Calculated properties

| compound | space group | case | functional | remark | result |
|---|---|---|---|---|---|
| cristobalite-like GeSe2 | I-42d | substitutional Li impurity at the Ge site | HSE | this charge state isn't settled | nearest-neighbor Li-Se distance (charge state -1) 2.40 Å; Li dopant offset from the lattice site at q = -1 1.81 Å; nearest-neighbor Li-Se distance (charge state -3) 2.47 Å; Li dopant offset from the lattice site at q = -3 0.02 Å |
| MgO | Fm-3m | substitutional B impurity at the Mg site adjacent to a substitutional Ti impurity at the Mg site, charge 0, spin 3/2, about C1 symmetry, nucleus: O with 4 Mg at 1.97 to 2.08 Å and 1 Ti at 2.08 Å, 2.08 Å from the atom with the most spin | HSE | a state with opposed spins is lower; the ground state is unsure | p-orbital spin population in the atom's PAW sphere 0.024 electrons |
| W | Pm-3n | B trapped at a vacancy, the lowest of the inequivalent W sites, vacancies in equilibrium, under 1 bar each of B2H6 and H2, if no compound forms | r2SCAN+rVV10 on rescaled r2SCAN geometries | not checked against measurements | common logarithm of the equilibrium B-to-host atom ratio in solid solution at 100 °C -25.7; common logarithm of the equilibrium B-to-host atom ratio in solid solution at 400 °C -11.5; common logarithm of the equilibrium B-to-host atom ratio in solid solution at 800 °C -4.8 |
| aqueous conversion of [Hg(NO3)(OH)(H2O)2] (distorted seesaw, singlet, ligand bound by 1 O) to [Hg(NO3)(OH)(H2O)] (T-shaped, singlet, ligand bound by 1 O) | - | balanced by liquid water; ligand, in any protonation state: nitrate | r2SCAN-D4/SMD//B3LYP-D4 with no outer waters | not checked against measurements | standard ΔG at 25 °C -4.0 kJ mol⁻¹ |
| Ga-Zn-O in the amorphous phase (Ga:Zn at. ratio 5:1) | - | Zn atom (bonded to 5 O; to 4 O without the defect; 3.38 Å from the defect) at an O vacancy (charge +2; the missing O was bonded to 2 Ga and 1 Zn; nearest metals Zn at 2.2 Å, Ga at 2.4 Å, Ga at 2.9 Å, Zn at 3.3 Å and Ga at 3.3 Å) | HSE06 on r2SCAN geometries | such values missed their lab check; a learned potential made the glass; includes a lasting rearrangement of the glass | nuclear quadrupole coupling constant C_Q of ⁶⁷Zn 17.0 MHz |
| monoclinic HfO2 | - | substitutional Al impurity at the Hf site adjacent to a substitutional La impurity at the Hf site, defect charge of -2 | r²SCAN | - | QTAIM charge of a single O atom 3.1 Å away from the defect centre -1.41 e; O Bader charge (mean of 2 atoms, 3.2 Å from defect centre) -1.31 e; QTAIM charge of a single O atom 3.3 Å away from the defect centre -1.30 e; partial charge q from Bader analysis of one O atom 3.4 Å away from the defect center, the lower in signed value of 2 types there -1.43 e; O QTAIM charge (single atom, 3.4 Å from the defect centre, higher-valued of 2 site types there) -1.29 e; QTAIM charge of a single O atom 3.8 Å away from the defect centre -1.42 e |
| HNMe2 adsorbed on α-cristobalite SiO2(101) with 4.9 NH2 per nm² | - | molecular adsorbate, areal density 0.61 nm⁻² | RPBE-D3//r2SCAN+rVV10 | not checked against measurements; the surface is metastable, as it has a lower form | adsorption energy E_ads (negative = exothermic) -0.55 eV |
| near-interface O interstitial in the o-Hf0.5Zr0.5O2(100)/a-SiO2 stack | - | host a-SiO2, depth from interface 1: 4.8 Å, bonded neighbors: 2 Si at q = 0, 2 Si at q = -2 | HSE | one site in one model; the defect moves or rebonds away from this site | total spin magnetization in charge state 0 0.00 μB; nearest-neighbor distance of the O atom, to Si, charge state 0 1.596 Å; intrinsic atomic orbital charge, O atom, q = 0 -0.90 e |
| Ga-Zn-O in the amorphous phase (Ga:Zn at. ratio 1:1) | - | O atom (neighbours Ga at 1.83 Å (which has 4 O), Ga at 1.86 Å (4 O), Zn at 2.03 Å (4 O)), quenched structure 6, no defects | LAK ΔSCF on r2SCAN geometries | not checked against measurements; a learned potential made the glass | ΔEB(O 1s) with respect to the pristine-film O average -0.08 eV |
| beta-Si3N4 (0001) (clean surface) | - | C atom (bonded to 2 H, C and Al; one of 2 alike) of intact adsorbed AlEt3, areal coverage of 0.67 per square nanometer | PBEsol ΔSCF on r2SCAN+rVV10 geometries | its lab check passed, but had no case like this; the surface is metastable, as it has a lower form; at best metastable, as a reacted form is lower | C 1s BE (vs. E_vac of the adsorbate-free surface, one-point calibration to experiment) 289.60 eV |
| zircon-type HfO4Si | - | substitutional La impurity at the Hf site adjacent to a substitutional P impurity at the Si site, charge +1, spin 1/2, about C2v symmetry, nucleus: Si with 4 O at 1.61 to 1.62 Å, 1.62 Å from the atom with the most spin | DD-PBE0 on HSE06 geometries | - | atomic spin population (Voronoi partitioning) -0.012 electrons |
| Mo2N | I41/amd | substitutional Na impurity at the Mo site | r²SCAN | - | partial charge on sodium from Bader analysis 0.78 e; Na magnetic moment 0 μB; defect relaxation volume 3.8 Å^3; shortest Na-N interatomic distance 2.20 Å |